clean InP(110), Ga atom (in C2H6Ga; bonded to 2 C, and to P of the surface) of reacted GaMe3 (split into C2H6Ga (on P) and CH3 (on In)), coverage 0.68 per nm² by r²SCAN+rVV10 (remark: other products may be lower) → gallium–carbon bond length 1.96 Å, length of the Ga-P bond to the substrate 2.31 Å, z − z(top heavy atom of the adsorbate-free surface) 1.1 Å
bare NiAl(110), Ga atom (in C2H6Ga; bonded to 2 C, and to 2 Ni of the surface) of reacted GaMe3 (split into C2H6Ga (on Ni) and CH3 (on Al and Ni)), coverage 1.08 per nm² by r²SCAN+rVV10 (remark: other products may be lower) → gallium–carbon bond length 2.00 Å, min. Ga-Ni bond length (to surface) 2.51 Å, Ga-Ni bond length to surface (max) 2.54 Å, z − z(top heavy atom of the adsorbate-free surface) 2.0 Å